Calculated properties

HSE06 run on HfTiO4 (space group I-4m2), -1% uniaxial strain along [001] finished: calculated band gap = 3.7 eV [observed: HfTiO4 (orthorhombic, Pbcn): optical gap = 3.42 eV (nanostructure, nanocrystalline sputtered film, allowed indirect transition, optical transmission)]
PBE run on Mg1 O3 Zn2 (space group Cmc2₁), under biaxial strain of +1% in the (010) plane finished: average volume per atom = 12 Å3/atom
PBE run on Al2 N1 P1 (space group Pmc2₁) finished: crystal density = 2.739 g/cm³, average nearest-neighbor distance = 2.038 Å, unit-cell edge length a = 3.493 Å, length of lattice vector b = 6.077 Å, unit cell dimension c = 5.651 Å, average of the 2 shortest interatomic distances from the Al site = 1.958 Å
r2SCAN run on InAlSb2 (space group P-4m2), +0.8% uniaxial strain along [001] finished: average electron effective mass = 0.06 m₀
SevenNet-0+D3(BJ) (machine-learned potential) run on KScZr2O6 (space group Amm2) finished: E_f = -3.1 eV per atom
PBEsol run on zinc-blende germanium carbide, under biaxial strain of +1% in the (001) plane finished: static dielectric constant ε0 = 11
PBE run on hcp germanium (space group P6₃/mmc) finished: N(E) within ~0.2 eV of EF = 0.456 states/eV per atom
PBEsol+D3(BJ) run on Ag1 Cs1 H4 O5 S1 (space group Cm) finished: average electron effective mass = 1.03 m₀
vdW-DF-cx run on Mg1 O4 V2 (space group I4₁/amd), under biaxial strain of +1% in the (001) plane finished: N(E) within ~0.4 eV of EF = 0.651 states/eV per atom
PBEsol run on B2 Ga2 N3 P1 (space group P3m1) finished: average electron effective mass = 0.28 m₀
LDA run on Pb1 S2 Te2 W1 (space group P3m1) finished: average volume per atom = 23 Å3/atom
LDA run on Cu2ZnSnS4 (space group I-4), +2.25% shear strain between [100] and [001] finished: strain energy per atom = 1.454 meV atom⁻¹, σ_shear = 1.103 GPa